First-principles data

Within HSE06, Y2PtAl (Amm2) is found to have a DOS within ~0.4 eV of EF of 0.712 states/eV per atom.

Within r²SCAN+D3(BJ), Zr₂TeSeS₂ (Pm) (1/1 superlattice) is found to have a V/N of 25.9 Å³ per atom.

Within MACE-MPA-0 (machine-learned potential), ZrScAl (P3m1) (2/2 superlattice) is found to have a Debye characteristic temperature from elastic data of 414.9 K.

Zr2CuAs2 (P63/mmc) was studied in r2SCAN, where its DOS within ~0.4 eV of EF equals 0.504 states/eV per atom.

LaCuAuGa₂ (I4̄m2) was studied in WC (remark: doubtful: it includes the strain energy of another functional's geometry), where its formation enthalpy equals -0.56 eV atom⁻¹.

Within LDA, Ca₂SnPbAsP (P4mm) (1/1 superlattice) is found to have a K0 of 50 GPa.

Within MACE-MPA-0 (machine-learned potential), Fe2GaGe (Fm-3m) is found to have a K0 of 140 GPa.

Within PET-MAD-S 1.6 (machine-learned potential), LaCuHgAu (C2/m) (2/2 superlattice) is found to have a VRH shear modulus G of 16.85 GPa, a modulus of elasticity (Hill average) of 46.88 GPa, an isotropic Poisson ratio (VRH) of 0.391, a speed of sound (longitudinal, polycrystalline) of 2.913 km s⁻¹, a transverse sound velocity vt of the polycrystalline aggregate of 1.231 km s⁻¹ and a Debye characteristic temperature from elastic data of 147.0 K.